We ran DFT (PBEsol) on Al3P2As (I-4m2) and found that its reciprocal of the direction-averaged inverse hole effective mass is 0.306 m_0, its G_VRH is 43.55 GPa, its polycrystalline Young's modulus (Hill) is 111.0 GPa, its elastic modulus C11 is 149.0 GPa and its elastic modulus C12 is 34.82 GPa.